Computed values

| formula | symmetry | system | functional | result |
|---|---|---|---|---|
| Mn2GeSe4 | I-42m | at 600 K | r2SCAN+rVV10 | median phonon mean free path for heat conduction 21 nm; median speed of heat-carrying phonons 1.8 km/s; median τ of heat-carrying phonons 11 ps |
| monoclinic O₉P₂Sr₂Ti | #9 | - | r²SCAN | single-axis rms displacement u_rms (Sr, 298 K) 0.095 Å; single-axis rms displacement u_rms (Ti, 298 K) 0.068 Å; single-axis rms displacement u_rms (P, 298 K) 0.067 Å; single-axis rms displacement u_rms (O, 298 K) 0.092 Å |
| orthorhombic F₄Pd | #43 | - | r²SCAN | Pd-projected mean phonon frequency 262 cm⁻¹; F-projected mean phonon frequency 337 cm⁻¹ |
| orthorhombic LiNa₃O₇P₂ | #20 | - | r²SCAN | single-axis rms displacement u_rms (Na, 298 K) 0.141 Å; single-axis rms displacement u_rms (Li, 298 K) 0.116 Å; single-axis rms displacement u_rms (P, 298 K) 0.087 Å; single-axis rms displacement u_rms (O, 298 K) 0.118 Å |